[DFT (r2SCAN)] KGeON (Pca21): formation energy = -1.2 eV/atom